Q: What does r2SCAN+rVV10 give for tetragonal ordered PbSe0.75S0.25 (space group P4/mmm)?
A: The total magnetic moment per atom is 0.00 μ_B/atom.